{"formula": "short-circuited Ru(0001)/Hf0.5Zr0.5O2(111)/Ru(0001) capacitor with a polar Pca2_1 film", "case": "6 cation planes thick, ordered alloy, hcp Ru strained to fit the film, abrupt single-domain model, polarization counted from cubic fluorite, with 1/4 O added for each outermost cation at its top interface, polarized away from the top interface", "xc": "RPBE on r2SCAN+rVV10 geometries", "remark": "not checked against measurements; includes any change in the interface's reconstruction", "uncorrected ΔE_ox (stoichiometric → oxidised interface, vs. O2 at 0 K) [eV per O added]": -1.70}
{"formula": "orthorhombic (Pca2_1) Hf0.5Zr0.5O2(001) ferroelectric capacitor with Ti-terminated TiN(111) electrodes at zero bias", "case": "8 cation planes thick, ordered alloy, rock-salt TiN strained to fit the film, abrupt single-domain model, polarization counted from cubic fluorite, with 1/6 O added for each outermost cation at its top interface, polarized toward the top interface", "xc": "spin-polarized r2SCAN+rVV10 on geometries relaxed without spin", "remark": "not checked against measurements; the reference film became distorted at an interface; includes any change in the interface's reconstruction", "uncorrected ΔE_ox (stoichiometric → oxidised interface, vs. O2 at 0 K) [eV per O added]": -5.52}
{"formula": "short-circuited W(110)/Hf0.5Zr0.5O2(001)/W(110) capacitor with a polar Pca2_1 film", "case": "8 cation planes thick, ordered alloy, bcc W strained to fit the film, abrupt single-domain model, polarization counted from cubic fluorite, with 1/6 O added for each outermost cation at its top interface, polarized toward the top interface", "xc": "PBEsol with a finer k-mesh on r2SCAN+rVV10 geometries", "remark": "not checked against measurements; includes any change in the interface's reconstruction", "uncorrected ΔE_ox (stoichiometric → oxidised interface, vs. O2 at 0 K) [eV per O added]": -4.21}
{"formula": "a shorted capacitor of polar (Pca21) Hf0.5Zr0.5O2 (001) between Mo(110) electrodes", "case": "8 cation planes thick, ordered alloy, bcc Mo strained to fit the film, abrupt single-domain model, polarization counted from cubic fluorite, with 1/6 O added for each outermost cation at its top interface, polarized toward the top interface", "xc": "LDA on r2SCAN+rVV10 geometries", "remark": "not checked against measurements; includes any change in the interface's reconstruction", "uncorrected ΔE_ox (stoichiometric → oxidised interface, vs. O2 at 0 K) [eV per O added]": -4.72}